Simulation summary

| crystal | space group | method | mixing energy relative to ScCuO2 and ScAgO2 in the R-3m structure [meV per atom] |
|---|---|---|---|
| Sc2CuAgO4 (scandium copper silver oxide) | P2/m | DFT (PBEsol) | 16.05 |